We ran r2SCAN on EuHfRh2 (P4/mmm) and found that its electronic density of states N(EF) with SO coupling is 0.74 per eV per atom.

We ran r2SCAN on Ca2 Ge2 Pt1 Si1 (Fmmm) and found that its electronic density of states N(EF) with SO coupling is 0.33 per eV per atom.

When Au1 Ni1 Ti1 (I4mm) is calculated with r2SCAN, the electronic density of states N(EF) with SO coupling is 0.40 per eV per atom.

When B2 Ir5 P1 Sc2 (P4/mbm) is calculated with r2SCAN, the electronic density of states N(EF) with SO coupling is 0.22 per eV per atom and the E_coh (SOC) is 6.37 eV per atom.

We ran r2SCAN on Fe2 Ir3 Zn1 (P4/mmm) and found that its electronic density of states N(EF) with SO coupling is 0.35 per eV per atom and its E_coh (SOC) is 5.17 eV per atom.

When SrLa4Y3Te8 (R-3m) is calculated with r²SCAN+rVV10, the electronic density of states N(EF) with SO coupling is 0.59 per eV per atom.

We ran r2SCAN on C4 Pt1 Sc3 (Immm) and found that its electronic density of states N(EF) with SO coupling is 0.17 per eV per atom and its E_coh (SOC) is 6.54 eV per atom.

When Ce2 K2 Pu1 S6 (C2/m) is calculated with r²SCAN+rVV10, the electronic density of states N(EF) with SO coupling is 1.40 per eV per atom.

When Ca1 Sb4 Te7 (P-3m1) is calculated with r²SCAN+rVV10, the electronic density of states N(EF) with SO coupling is 0.003 per eV per atom.

When Nb6 Pt1 V1 (Pm-3) is calculated with r2SCAN, the electronic density of states N(EF) with SO coupling is 0.97 per eV per atom and the E_coh (SOC) is 6.23 eV per atom.

When Cu7 Hf6 Zn16 (Fm-3m) is calculated with r2SCAN, the electronic density of states N(EF) with SO coupling is 0.48 per eV per atom and the E_coh (SOC) is 3.23 eV per atom.

We ran r2SCAN on Pd4 Ta1 V1 (Pmmm) and found that its electronic density of states N(EF) with SO coupling is 0.60 per eV per atom.

We ran r2SCAN on Al2 Hf5 N3 (R-3m) and found that its electronic density of states N(EF) with SO coupling is 0.34 per eV per atom and its E_coh (SOC) is 6.48 eV per atom.

When PtGa2Al (Cmcm) is calculated with r2SCAN, the electronic density of states N(EF) with SO coupling is 0.26 per eV per atom.

When Ca2Au3Ga4Bi (P-4m2) is calculated with r2SCAN, the electronic density of states N(EF) with SO coupling is 0.31 per eV per atom.

When Sc4SnC2Bi (P-6m2) is calculated with r2SCAN, the electronic density of states N(EF) with SO coupling is 0.45 per eV per atom.

We ran r2SCAN on Au2 Ga1 Y1 Zn1 (I-4m2) and found that its electronic density of states N(EF) with SO coupling is 0.43 per eV per atom.

When Co1 Ni2 Ta1 (P4/mmm) is calculated with r2SCAN, the electronic density of states N(EF) with SO coupling is 0.15 per eV per atom and the E_coh (SOC) is 5.56 eV per atom.

We ran r2SCAN on MgPtGa5 (P4/mmm) and found that its electronic density of states N(EF) with SO coupling is 0.32 per eV per atom.

We ran r2SCAN on Ti4IrIn (C2/m) and found that its electronic density of states N(EF) with SO coupling is 0.60 per eV per atom.

We ran r2SCAN on Pt1 Ti6 Zn1 (Pm-3) and found that its electronic density of states N(EF) with SO coupling is 1.03 per eV per atom and its E_coh (SOC) is 4.72 eV per atom.

When Al1 Hf1 Zn2 (P4/mmm) is calculated with r2SCAN, the electronic density of states N(EF) with SO coupling is 0.27 per eV per atom and the E_coh (SOC) is 3.50 eV per atom.

We ran r2SCAN on Ca2Pt7GaAs3 (I-4m2) and found that its electronic density of states N(EF) with SO coupling is 0.31 per eV per atom.

When PbLa4Se3 (I4/mmm) is calculated with r²SCAN+rVV10, the electronic density of states N(EF) with SO coupling is 0.41 per eV per atom.